Calculated properties

According to r2SCAN with spin-orbit coupling, Bi2ThLi2 (P-3m1, No. 164) has a band gap with spin-orbit coupling in r2SCAN of 0.32 eV.